We ran DFT-HSE06 on SnGe3 (space group I-42d) and found that its magnetization M is 0.00 Bohr magnetons per atom.

When Ba3NiP2 (space group Pnma) is calculated with r2SCAN+rVV10, the average volume per atom is 28.1 Å³ per atom.

We ran DFT-r2SCAN on UZrC2 (space group R-3m) and found that its bulk elastic modulus is 167 GPa.

When BaCaSn (space group Pnma) is calculated with DFT-r2SCAN, the ΔE_f is -0.83 eV/atom.

We ran DFT-r2SCAN on Co3Fe6Pd (space group P4/mmm) (remark: the magnetic order is undecided) and found that its maximum atomic magnetic moment μ_max is 3.17 μ_B, its saturation magnetisation μ_0M_s is 0.00 T, its magnitude of the spin polarisation of the Fermi-level density of states is 0.00 % and its energy by which FM order is favored over the best competing order is -1 meV per magnetic atom.

When ClLi6O5V (space group F-43m) is calculated with DFT-r2SCAN, the magnetization M is 0.00 Bohr magnetons per atom.

We ran DFT-r2SCAN on AlB8Li (space group Pmn21) and found that its density is 2.38 g/cm³, its E_hull (compound itself excluded from the hull) is 73 meV atom⁻¹, its cohesive energy (E_coh) is 5.57 eV/atom and its total DOS at the Fermi energy is 0.01 per eV per atom.

When Mn on Ge's site in Ca2HfGeO6 (space group P21/c) is calculated with r2SCAN, against HSE06's band edges, the donor level below the CBM is 5.52 eV and the acceptor level above the VBM is 3.75 eV.

When GeLu7Nb7O32W (space group P2) is calculated with DFT-r2SCAN, the r2SCAN-calculated ε_inf is 4.84.

We ran DFT-r2SCAN on HN5Th4 (space group P2/m) and found that its bulk elastic modulus is 120 GPa.

When AuTaW (space group P4/mmm) is calculated with DFT-r2SCAN, the ΔE_f is -0.10 eV/atom.

When TaIr7 (space group Fm-3m) is calculated with DFT-r2SCAN, the density is 21.81 g/cm³, the E_hull (compound itself excluded from the hull) is 44 meV atom⁻¹, the cohesive energy (E_coh) is 7.56 eV/atom and the total DOS at the Fermi energy is 0.75 per eV per atom.